DFT results

When a Cr atom (in C4CrO4; bonded to 4 C, and to 3 Ir of the surface) of reacted Cr(CO)6 (split into C4CrO4 (on Ir), CO2 (with O from the slab, with no bond to the surface) and CO (on Ir)) on (2×2) phase of fcc-site O on Ir(111) at 1/4 ML coverage (at a coverage of 0.98/nm²) is calculated with PBEsol ΔSCF on r2SCAN+rVV10 geometries (remark: not checked against measurements; other products may be lower; less sure for a transition metal in a compound), the work-function-corrected Cr 2p3/2 binding energy shift vs. Cr with 6 bonded C neighbours in Cr(CO)6 vapour (Φ of the adsorbate-free surface added) is -1.89 eV.